First-principles data

compound & system & functional & remark & band position (harmonic approximation) [1/cm] & fundamental frequency in the Morse oscillator model [1/cm] & harmonic wavenumber with deuterium substituted for hydrogen [1/cm] \\
\hline
α-cristobalite SiO$_2$(101) surface with 4.9 single silanol groups per nm² & band of the antisymmetric C-H stretch of CH3 bonded to C (one mode per cell) at the reacting site after the step Hf-O-H* + ZnEt2 → Hf-O-ZnEt* + C2H6 (earlier: HfCl4 binds at O-H and loses Cl as HCl, then H2O replaces the grafted group's Cl with OH, releasing HCl (three times)), cell area 1.6 nm² & r2SCAN+rVV10 & such values missed their lab check in r2SCAN+rVV10; the product may have lower forms & 3087 & 2953 & 2285 \\